Simulation summary

A phosphorus substitutional on antimony (PSb) (site 3 of 6) in InAlSb$_{2}$ in P3m1 (1/18 substitution) was studied in HSE06@PBE, where its calculated maximum gap around the Fermi energy equals 0.966 eV and its calculated electronic gap between occupied and empty levels equals 0.966 eV.
Within LDA, a sheet of Sn2GeSe6 in P-31m (3 layers) is found to have a calculated minimum vertical band gap of 0.392 eV.
SiGe$_{3}$ in P3m1 was studied in HSE06, where its calculated electronic band gap equals 0.4 eV.
Cd2PI in P3m1 was studied in PBE (remark: doubtful: the gap is so narrow that the bands may be crossed or inverted), where its calculated electronic band gap equals 0.1 eV.
Pb$_{4}$Zr$_{2}$HfSnO$_{12}$ in I4mm was studied in PBE, where its harmonic mean of the directional hole effective masses equals 0.783 m₀.
Within PBE, the NbMn (010) surface in Cmmm (9.0 Å thick film) is found to have a ⟨d$_{NN}$⟩ of 2.572 Å, a slab thickness d between the centres of the outermost atoms of 6.959 Å and a closest atom–atom distance of 2.544 Å.
In experiments on SiO2 (P6222), a = 5.02, c = 5.48 Å (β-quartz, single crystal, high-temperature phase, stable above 573 C) and the density is 2.53 g/cm³ (β-quartz). SiO2 in P6222 was studied in LDA, where its a-axis lattice constant equals 5.055 Å, its unit-cell edge length c equals 5.544 Å, its D$_{calc}$ equals 2.439 g/cc, its ⟨d$_{NN}$⟩ equals 1.608 Å and its mean bond length at the Si site for 4-fold coordination equals 1.608 Å.
Within PBE+D3(BJ), HfZr$_{2}$Se$_{5}$Te in Cm is found to have a ΔH$_{f}$ of -1.3 eV/atom.
A sheet of In2SeS in R3m (4 layers) was studied in LDA, where its calculated electronic band gap equals 0.6 eV.
GeSb$_{2}$Se$_{4}$ in R3m was studied in r2SCAN+rVV10, where its harmonic mean of the directional hole effective masses equals 0.151 m₀.
Within LDA, the (10-11) surface of corundum-type In2O3 in R-3c (9.2 Å film) (remark: doubtful: it includes the strain energy of another functional's geometry) is found to have a surface formation energy of 1.7 J m-2.
Within PBE, an aluminum substitutional on tin (AlSn) in NaSnP in P6$_{3}$mc (1/8 substitution) is found to have a substitutional energy of 0.2 eV.
A (10-10)-cut slab of magnesium telluride (~12 Å thick) was studied in PBE, where its ionization potential (IP) equals 5.8 eV.
Within PBE+D3(BJ), a nanosheet of BiSbSeTe$_{2}$ in R3m (2-layer) (remark: doubtful) is found to have an E$_{vac}$ − E$_{CBM}$ of 4.4 eV.
Within PBEsol, the InCu$_{3}$O$_{2}$ (0001) surface in R-3m (13.0 Å thick film) is found to have a surface formation energy of 0.1 J m-2.
A neutral S-on-Se antisite (site 1 of 3) in InGa3Se3S in P3m1 (32-atom cell, from the pure elements) was studied in SevenNet-0+D3(BJ) (machine-learned potential), where its defect formation energy equals -0.2 eV.